Computed values

V₂Au [C2/m], -0.8% uniaxial strain along [001] by PET-OMat-S (machine-learned potential) (remark: without LO-TO splitting) → highest phonon wavenumber at q = 0 (without LO–TO splitting) 282 cm^-1
Sr₂GaPO₆ [Fm3̄m] by r2SCAN meta-GGA (remark: doubtful) → hole eff. mass (directional harmonic avg.) 1.007 m0
BaCaPbBi [Pmmm] by PET-OMAD-S (machine-learned potential) → polycrystalline shear modulus in the Voigt-Reuss-Hill approximation 18.65 GPa, E_VRH 46.51 GPa, Poisson's ratio (Voigt–Reuss–Hill average) 0.247, aggregate compressional wave velocity V_P 2.740 km/s, speed of sound (shear waves, polycrystal) 1.589 km/s, Debye characteristic temperature from elastic data 163.1 K
Ga₂GeS [I4̄2d] by MACE-MPA-0 (machine-learned potential) → heat of formation -0.3 eV/atom
Li₂AuGa [F4̄3m] by r2SCAN meta-GGA → electron-phonon coupling strength λ 0.476, conduction-electron mean free path at 300 K 10.61 nm
SrCaNi₂Ag₂Si₄ [C222] by AM05 → atomic volume 17 A^3/atom
MgSiO₃ post-perovskite [Cmcm], +2% uniaxial strain along [010] by PET-OMat-S (machine-learned potential) → strain energy 3.886 meV/atom, uniaxial normal stress (compression negative) 7.301 GPa
ZrAu2Ga [I4/mmm] by OFR2 → density of states within about 0.2 eV of the Fermi energy 0.436 states/eV per atom, average electron speed at the Fermi level 6.061 10⁵ m/s